Calculated properties

Q: What does HSE06 give for AgCoPd2As2 in P-4m2?
A: The near-Fermi-level density of states (DOS, window half-width ≈ 0.2 eV) is 0.433 states/eV per atom, the spin polarization near the Fermi level is -14.55 % and the highest spin moment of any atom is 2.385 μB.